DFT results

Formula; Space group; System; Method; Calculated bandgap [eV]
Ga5AlN2P4; P3m1; -1.6% biaxial strain in the (11-20) plane; DFT (r2SCAN); 0.00